Simulation summary

| Compound | Symmetry | Functional | Remark | E_surf [J m⁻²] |
|---|---|---|---|---|
| (013)-oriented CsEuMgF6 surface | Imma | r2SCAN+rVV10 | may be polar | 0.60 |